An O atom (of a hydroxyl; neighbours Zn at 1.99 Å (which has 4 O), In at 2.15 Å (6 O); H at 0.986 Å; 0.99 Å from the defect) at interstitial H (charge +1; as a hydroxyl; nearest metals Zn at 2.3 Å, Zn at 2.5 Å, In at 2.7 Å, Ga at 2.9 Å and Ga at 3.0 Å) in amorphous InGaZnO_x (In/Ga/Zn molar ratio 2/2/1) (broadening width 1 eV, energies corrected to reproduce the experimental peak in ZnO) was studied in LAK with a full core hole on r2SCAN geometries (remark: not checked against measurements; a learned potential made the glass; includes a lasting rearrangement of the glass), where its peak cross-section of the O K-edge absorption (1st of 2 peaks) equals 1.04 Mb and its peak cross-section of the O K-edge absorption (2nd of 2 peaks) equals 1.42 Mb.
Within LAK with a full core hole on r2SCAN geometries, an O atom (neighbours Ga at 1.84 Å (which has 4 O), Zn at 1.87 Å (3 O), Zn at 1.91 Å (4 O); 3.33 Å from the defect) at an O vacancy (charge 0; the missing O was bonded to 2 In and 1 Zn; nearest metals In at 1.9 Å, Zn at 2.3 Å, Zn at 2.6 Å, In at 2.7 Å and Zn at 3.2 Å) in amorphous In-Ga-Zn oxide (In:Ga:Zn = 2:1:2) (1 eV broadening, energy scale calibrated to ZnO's measured peak) (remark: not checked against measurements; a learned potential made the glass; it may ionize in a larger cell) is found to have a peak cross-section of the O K-edge absorption (1st of 3 peaks) of 0.82 Mb, a peak cross-section of the O K-edge absorption (2nd of 3 peaks) of 0.85 Mb and a peak cross-section of the O K-edge absorption (3rd of 3 peaks) of 0.45 Mb.
An O atom (neighbours In at 2.10 Å (which has 5 O), In at 2.13 Å (6 O), Zn at 2.14 Å (5 O), In at 2.18 Å (5 O)) in a-In-Zn-O (cation ratio In:Zn = 5:1) (quenched sample no. 7, free of defects, convolved with a 1 eV broadening function, energies calibrated on the observed peak of ZnO) was studied in r2SCAN with half a core hole (remark: not checked against measurements; a learned potential made the glass), where its peak cross-section of the O K-edge absorption (1st of 4 peaks) equals 0.97 Mb, its peak cross-section of the O K-edge absorption (2nd of 4 peaks) equals 0.95 Mb, its peak cross-section of the O K-edge absorption (3rd of 4 peaks) equals 0.86 Mb and its peak cross-section of the O K-edge absorption (4th of 4 peaks) equals 0.55 Mb.
An O atom (neighbours Ga at 1.83 Å (which has 4 O), Zn at 1.92 Å (4 O), Zn at 2.03 Å (4 O), Zn at 2.14 Å (3 O); 2.46 Å from the defect) at an O vacancy (charge 0; the missing O was bonded to 1 Ga and 2 Zn; nearest metals Zn at 1.6 Å, Zn at 1.6 Å, Ga at 2.4 Å, Zn at 2.7 Å and Zn at 2.8 Å) in a-Ga-Zn-O (cation ratio Ga:Zn = 1:5) (broadening width 1 eV, energies corrected to reproduce the experimental peak in ZnO) was studied in r2SCAN with a full core hole (remark: not checked against measurements; a learned potential made the glass), where its peak cross-section of the O K-edge absorption (1st of 2 peaks) equals 1.20 Mb and its peak cross-section of the O K-edge absorption (2nd of 2 peaks) equals 0.42 Mb.
Within r2SCAN with half a core hole, an O atom (neighbours In at 2.08 Å (which has 6 O), In at 2.12 Å (6 O), In at 2.19 Å (6 O)) in amorphous In-Ga oxide (In:Ga = 2:1) (defect-free, quenched sample 8, 1 eV broadening, energy scale calibrated to ZnO's measured peak) (remark: not checked against measurements; a learned potential made the glass) is found to have a peak cross-section of the O K-edge absorption (1st of 3 peaks) of 1.15 Mb, a peak cross-section of the O K-edge absorption (2nd of 3 peaks) of 0.97 Mb and a peak cross-section of the O K-edge absorption (3rd of 3 peaks) of 0.46 Mb.
Within r2SCAN with a full core hole, an O atom (neighbours Ga at 1.91 Å (which has 5 O), Ga at 1.92 Å (4 O), Ga at 1.96 Å (4 O); 2.16 Å from the defect) at an O vacancy (charge +2; the missing O was bonded to 3 Ga; nearest metals Ga at 1.9 Å, Ga at 2.4 Å, Ga at 2.7 Å, Ga at 3.0 Å and Ga at 3.2 Å) in Ga₂O₃ (amorphous) (broadening width 1 eV, energies corrected to reproduce the experimental peak in ZnO) (remark: not checked against measurements; a learned potential made the glass) is found to have a peak cross-section of the O K-edge absorption (1st of 3 peaks) of 1.45 Mb, a peak cross-section of the O K-edge absorption (2nd of 3 peaks) of 0.86 Mb and a peak cross-section of the O K-edge absorption (3rd of 3 peaks) of 0.48 Mb.
Within r2SCAN with half a core hole, an O atom (neighbours Zn at 2.09 Å (which has 4 O), In at 2.11 Å (5 O), Zn at 2.27 Å (5 O), In at 2.28 Å (6 O)) in amorphous InGaZnO_x (In/Ga/Zn molar ratio 2/1/1) (quenched sample no. 5, free of defects, convolved with a 1 eV broadening function, energies calibrated on the observed peak of ZnO) (remark: not checked against measurements; a learned potential made the glass) is found to have a peak cross-section of the O K-edge absorption (1st of 2 peaks) of 1.11 Mb and a peak cross-section of the O K-edge absorption (2nd of 2 peaks) of 0.87 Mb.
An O atom (neighbours Ga at 1.98 Å (which has 5 O), Ga at 1.99 Å (5 O), In at 2.08 Å (4 O)) in a-In-Ga-O (cation ratio In:Ga = 1:5) (quenched sample no. 7, free of defects, convolved with a 1 eV broadening function, energies calibrated on the observed peak of ZnO) was studied in r2SCAN with a full core hole (remark: not checked against measurements; a learned potential made the glass), where its peak cross-section of the O K-edge absorption (1st of 4 peaks) equals 1.05 Mb, its peak cross-section of the O K-edge absorption (2nd of 4 peaks) equals 0.81 Mb, its peak cross-section of the O K-edge absorption (3rd of 4 peaks) equals 0.81 Mb and its peak cross-section of the O K-edge absorption (4th of 4 peaks) equals 0.37 Mb.